Cu1 P2 Zr6 [P-62m, #189] | r²SCAN | lowest optical phonon at the zone centre (negative if imaginary): 118.8 cm⁻¹